Computed values

## Ag4 Au3 Pd1 Sc4 in Imm2
PBEsol results
D(E) averaged from about 0.4 eV below to about 0.4 eV above EF: 0.415 states/eV per atom
G_VRH: 49.40 GPa
Hill Young's modulus EH: 130.5 GPa
highest Gamma-point phonon wavenumber of the calculated cell: 246.8 1/cm
energy of mixing ΔE_mix (reference states: ScAuAg and ScPdAg, both in space group I4mm): -2.961 meV per atom
Poisson's ratio (Voigt–Reuss–Hill average): 0.321

## HfNF in R-3m
HLE17 results
calculated direct gap Eg,dir: 2.828 eV